Pbcn BiVO4(010) covered by Fm-3m Cs2TeCl6(100) by r2SCAN+rVV10 with HSE06 band edges → valence band step from BiVO4 to Cs2TeCl6 1.39 eV, conduction band step from BiVO4 to Cs2TeCl6 1.02 eV
R3m BaTiO3(11-20)/P-4m2 InGaAs2(100) [zincblende (110)] stack, coincidence cell 3 by r2SCAN+rVV10 → work of separation per unit area 0.560 J/m^2, minimum atom–atom distance between film and substrate 1.83 Å, interface dipole (ID) -1.28 eV
MgCl2/PdS2 heterobilayer by r2SCAN+rVV10 with HSE06 band edges → conduction band step from PdS2 to MgCl2 2.21 eV
Fm-3m Pt(100)/Fm-3m TaC(100) stack by r2SCAN+rVV10 → work of separation per unit area 3.67 J/m^2, minimum atom–atom distance between film and substrate 2.15 Å, contact potential Vc 2.14 eV
SrFI/WTeS heterobilayer by r2SCAN+rVV10 with HSE06 band edges → conduction band step from WTeS to SrFI 2.58 eV
Cu(001) coating on Sr-ended SrHfO3(101) by r2SCAN+rVV10 (remark: this method failed a lab check: a work of adhesion's change between two substrates) → interface separation energy 1.02 J/m^2, work of adhesion (lesser of the work of separation and twice the metal surface energy) 1.02 J/m^2, contact angle 120 degrees
R-3m SrZrN2(10-14) covered by Fd-3m Ge(110) by r2SCAN+rVV10 with HSE06 band edges → valence band step from SrZrN2 to Ge 1.27 eV, conduction band step from SrZrN2 to Ge 0.792 eV
P-4m2 AlGaAs2(112) [zincblende (110)] covered by Fm-3m Ba2MgWO6(110) by r2SCAN+rVV10 with HSE06 band edges → valence band step from AlGaAs2 to Ba2MgWO6 -3.21 eV, conduction band step from AlGaAs2 to Ba2MgWO6 -0.671 eV
Fm-3m Ir(110) on top of F-43m SiC(110) by r2SCAN+rVV10 with HSE06 band edges (remark: this method failed a lab check: a barrier's change between two metals on one substrate) → Schottky barrier height for electrons 0.875 eV, Schottky barrier height for holes 1.35 eV [lab value: Ir on SiC (4H): Schottky barrier for electrons 1.35 eV (film, n-type epilayer, C-V)]
LaOCl/Mo0.25W0.75Se2 heterobilayer by r2SCAN+rVV10 with HSE06 band edges → conduction band step from Mo0.25W0.75Se2 to LaOCl 1.41 eV
W5Si3-type V5Si3 by r²SCAN → E_form -0.62 eV/atom [lab value: formation enthalpy -94 kcal/mol (298 K)]
P6_3/m Nb3Te4(10-10) on top of F-43m CdTe(110) by r2SCAN+rVV10 with HSE06 band edges (remark: this method failed a lab check: a barrier's change between two metals on one substrate) → Schottky barrier height for electrons 0.237 eV, Schottky barrier height for holes 1.05 eV
Fm-3m YP(100)/P6_3/mmc MgMoN2(10-12) stack by r2SCAN+rVV10 (remark: this method failed a lab check: work of separation) → work of separation per unit area 1.63 J/m^2
F-43m InP(110) covered by P-3m1 Ba3MgNb2O9(11-20) by r2SCAN+rVV10 with HSE06 band edges → valence band step from InP to Ba3MgNb2O9 -2.74 eV, conduction band step from InP to Ba3MgNb2O9 0.133 eV
R-3m RbYS2(11-20)/Ia-3 Gd2O3(110) stack by r2SCAN+rVV10 → work of separation per unit area 0.988 J/m^2, minimum atom–atom distance between film and substrate 2.15 Å, interface dipole (ID) 0.672 eV
F-43m GaAs(110) on Fm-3m Mg2Si(111) by r2SCAN+rVV10 → work of separation per unit area 0.662 J/m^2, minimum atom–atom distance between film and substrate 2.53 Å, interface dipole (ID) 1.31 eV
junction between GaAs and AlAs, coherently strained to (001)-oriented GaAs by HSE06 with spin–orbit coupling → conduction band step from GaAs to AlAs 0.0801 eV, valence band step from AlAs to GaAs 0.587 eV, calculated Eg(GaAs) 1.30 eV, calculated Eg(AlAs) 1.97 eV [lab value: the interface of AlAs with GaAs: valence band offset 0.53 eV (GaAs's edge is the higher, difference of averaged experimental offsets); the interface of GaAs with AlAs: conduction band offset 0.29 eV (AlAs's edge is the higher, 300 K)]
Ba(110) coating on LaScO3(100) by r2SCAN+rVV10 (remark: this method failed a lab check: a work of adhesion's change between two substrates) → interface separation energy 0.880 J/m^2, work of adhesion (lesser of the work of separation and twice the metal surface energy) 0.798 J/m^2, contact angle 0 degrees
P-3m1 Sc2C(0001)/P6_3/mmc Zn(0001) stack by r2SCAN+rVV10 → work of separation per unit area 2.26 J/m^2, minimum atom–atom distance between film and substrate 2.80 Å, contact potential Vc -0.344 eV
Pm-3m SrTiO3(100)/Cmce Bi2TeO6(010) stack by r2SCAN+rVV10 → work of separation per unit area 1.69 J/m^2, minimum atom–atom distance between film and substrate 2.00 Å, interface dipole (ID) -0.835 eV
P6_3/mmc K3As(10-10) covered by P6_3/mmc Al5C3N(0001), coincidence cell 2 by r2SCAN+rVV10 with HSE06 band edges → valence band step from K3As to Al5C3N -2.03 eV, conduction band step from K3As to Al5C3N -0.455 eV
R-3m LiPb(01-12) on Pm-3m KZnF3(110) by r2SCAN+rVV10 (remark: this method failed a lab check: work of separation) → work of separation per unit area 0.690 J/m^2
HfPt on amorphous Al2O3 by r²SCAN (remark: a learned potential made the glass) → electrode work function (WF) after interface cleavage 3.69 eV, work of separation W_sep without relaxation 3.29 J/m^2
P2_13 CoSi(111) on top of P6_3/mmc K3Bi(0001) by r2SCAN+rVV10 with HSE06 band edges (remark: this method failed a lab check: a barrier's change between two metals on one substrate) → Schottky barrier height for electrons -0.647 eV, Schottky barrier height for holes 0.817 eV
AlAs0.5Sb0.5/GaSb on GaSb(110) by HSE06 with spin–orbit coupling → conduction band step from AlAs0.5Sb0.5 to GaSb -0.207 eV, valence band step from GaSb to AlAs0.5Sb0.5 -0.609 eV, calculated Eg(AlAs0.5Sb0.5) 1.41 eV, calculated Eg(GaSb) 0.593 eV
Fd-3m Ge(111) covered by Cmcm TlI(010) by r2SCAN+rVV10 with HSE06 band edges → valence band step from Ge to TlI -1.42 eV, conduction band step from Ge to TlI 0.162 eV
P4_12_12 Ti5Si4(001)/P4_2/mnm MgTa2O6(100) stack by r2SCAN+rVV10 → minimum atom–atom distance between film and substrate 1.87 Å, interface dipole (ID) -0.960 eV
I4_1/amd Sn(100) on top of P-3m1 CaMg2As2(0001), coincidence cell 3 by r2SCAN+rVV10 with HSE06 band edges (remark: this method failed a lab check: a barrier's change between two metals on one substrate) → Schottky barrier height for electrons 1.39 eV, Schottky barrier height for holes 0.450 eV
Imma BaPbO3(001) covered by Ia-3d Y3Al5O12(110) by r2SCAN+rVV10 with HSE06 band edges → valence band step from BaPbO3 to Y3Al5O12 -0.599 eV, conduction band step from BaPbO3 to Y3Al5O12 5.13 eV
P4/mmm TaRu(101)/Fd-3m HfMo2(110) stack by r2SCAN+rVV10 → work of separation per unit area 5.02 J/m^2, minimum atom–atom distance between film and substrate 2.59 Å, contact potential Vc 0.481 eV
P6_3/mmc Re(0001)/P6_3/mmc Ru(0001) stack by r2SCAN+rVV10 → work of separation per unit area 6.57 J/m^2, minimum atom–atom distance between film and substrate 2.66 Å, contact potential Vc 0.0738 eV
Fm-3m NdSe(100)/R-3m Sb2Te2Se(0001) stack by r2SCAN+rVV10 → minimum atom–atom distance between film and substrate 3.14 Å, interface dipole (ID) -1.52 eV